Calculated properties

At the DFT-r2SCAN level, La4Mg3Ga (space group R-3m) shows an E_f of -0.25 eV/atom.
According to PET-OMat-S+D3(BJ) (machine-learned potential), CdNa2Cl2Br2 (space group I4/mmm, #139) has an E_f of -1.50 eV/atom.
At the DFT-r2SCAN level, WGeSi (space group F222, #22) shows an E_f of 0.09 eV/atom.
At the PET-OMat-S (machine-learned potential) level, MoCr3W2 (space group Amm2, #38) shows an E_f of 0.08 eV/atom.
At the mBEEF level, AgBaSb (space group P6_3/mmc, #194) shows an E_f of -0.94 eV/atom.
According to DFT-PBEsol, Pt2MgBaO6 (space group Amm2, #38) has an E_f of -1.39 eV/atom.
At the PET-OMAD-S (machine-learned potential) level, AlGa3Sc2N6 (space group Cmmm, #65) shows an E_f of -0.93 eV/atom.
At the PET-OMAD-S (machine-learned potential) level, LaCaN4 (space group C2, #5) shows an E_f of -0.70 eV/atom.
According to LDA+SOC, Fr2Se3 (space group Cmc21) (remark: doubtful: it includes the strain energy of another functional's geometry) has an E_f of -0.75 eV/atom.
At the DFT-PBEsol level, Mo5Ta3 (space group Fmmm, #69) shows an E_f of -0.11 eV/atom.
At the DFT (LDA) level, Zn4HgTe5 (space group P3m1, #156) (remark: doubtful: it includes the strain energy of another functional's geometry) shows an E_f of -0.31 eV/atom.
At the DFT (LDA) level, PdTa (space group P4/nmm, #129) shows an E_f of -0.39 eV/atom.
According to PET-OMat-S (machine-learned potential), RhLaCa2Sr (space group P4/mmm, #123) has an E_f of -0.28 eV/atom.
At the PET-OMat-S (machine-learned potential) level, B2AlP2As (space group I-4m2, #119) shows an E_f of -0.18 eV/atom.
According to DFT-PBEsol, Ga2B2N3As (space group Cm, #8) has an E_f of -0.29 eV/atom.
According to DFT-r2SCAN, PbLiNaGeS4 (space group I-4, #82) has an E_f of -0.93 eV/atom.